Calculations on Y4SeS5 (space group Cm) with r²SCAN+D3(BJ) (remark: doubtful: it includes the strain energy of another functional's geometry) yield an E_form of -2.45 eV atom⁻¹.